Calculations on an In atom (bonded to 5 O; 3.79 Å from the defect) at an O vacancy holding two H (charge 0; as two H on metals; the missing O was bonded to 2 In, 1 Ga and 1 Zn; nearest metals Zn at 2.0 Å, Ga at 2.4 Å, In at 2.5 Å, In at 2.5 Å and Ga at 3.3 Å) in InGaZnO4 in a low-density amorphous state at 4.75 g/cm³ with r2SCAN (remark: such values missed their lab check, which had only other elements; a learned potential made the glass) yield a quadrupole coupling C_Q of ¹¹⁵In of 338 MHz and a field-gradient asymmetry η of 0.20.